{"formula": "one S-for-Al substitution 4.0 Å deep in Al3Ti(110) with Al termination", "xc": "BEEF-vdW on rescaled rev-vdW-DF2 geometries", "remark": "the same calculation in rev-vdW-DF2 missed its lab check on pure metals", "S_Al defect formation energy with chemical potentials from gas-phase H2S minus H2 for S and the elemental solid for Al [eV]": -0.21}
{"formula": "Br in place of one Ru atom in the top plane of the Ru(10-11) surface", "case": "Br relaxes off the site", "xc": "RPBE on rescaled rev-vdW-DF2 geometries", "remark": "the same calculation in rev-vdW-DF2 missed its lab check on pure metals", "substitutional formation energy E_f (μ_Br from gaseous HBr minus 1/2 H2, μ_Ru from bulk solid Ru) [eV]": -0.65, "segregation energy ΔE_seg referenced to a like site 4.4 Å beneath the surface (negative values favour this site) [eV]": -5.39}
{"formula": "Hf_Ir defect 0.6 Å beneath the Si-terminated (011) surface of IrSi", "case": "axes b < a < c, Hf relaxes off the site", "xc": "RPBE on rescaled rev-vdW-DF2 geometries", "remark": "the same calculation in rev-vdW-DF2 missed its lab check on pure metals", "substitution energy of Hf for Ir relative to bulk Hf and bulk Ir [eV]": 0.35}
{"formula": "one Mn dopant at a first-layer Ir lattice site of the Ir(111) slab", "xc": "BEEF-vdW on rescaled rev-vdW-DF2 geometries", "remark": "the same calculation in rev-vdW-DF2 missed its lab check on pure metals", "substitutional incorporation energy of an isolated Mn atom, with the displaced Ir placed in solid Ir [eV]": -4.02, "segregation energy ΔE_seg referenced to a like site 4.4 Å beneath the surface (negative values favour this site) [eV]": -0.06}
{"formula": "single In_Al defect in the first atomic layer of RhAl(110) (Al/Rh termination)", "xc": "r2SCAN+rVV10 on rescaled rev-vdW-DF2 geometries", "remark": "the same calculation in rev-vdW-DF2 missed its lab check on pure metals", "ΔE_sub (In from InH3(g) − 3/2 H2(g), Al to Al(s)) [eV]": -1.75, "segregation energy ΔE_seg referenced to a like site 4.3 Å beneath the surface (negative values favour this site) [eV]": -1.69}
{"formula": "substitutional Ga on one Al site 4.7 Å below the Al-terminated θ-CuAl2(001) surface", "xc": "BEEF-vdW on rescaled rev-vdW-DF2 geometries", "remark": "the same calculation in rev-vdW-DF2 missed its lab check on pure metals", "ΔE_sub (Ga from GaH3(g) − 3/2 H2(g), Al to Al(s)) [eV]": -1.15}
{"formula": "Pd_Si in the topmost plane of tetragonal MoSi2(112) (Si termination)", "xc": "BEEF-vdW on rescaled rev-vdW-DF2 geometries", "remark": "the same calculation in rev-vdW-DF2 missed its lab check on pure metals; metastable, as the impurity lies lower away from the site", "substitution energy of Pd for Si relative to bulk Pd and bulk Si [eV]": 0.19, "segregation energy ΔE_seg referenced to a like site 4.4 Å beneath the surface (negative values favour this site) [eV]": -2.16}
{"formula": "single boron atom substituted into the copper lattice 2.1 Å beneath the (111) face", "xc": "RPBE on rescaled rev-vdW-DF2 geometries", "remark": "the same calculation in rev-vdW-DF2 missed its lab check on pure metals", "ΔE_sub (B from BH3(g) − 3/2 H2(g), Cu to Cu(s)) [eV]": 0.99, "segregation energy ΔE_seg referenced to a like site 4.1 Å beneath the surface (negative values favour this site) [eV]": -0.07}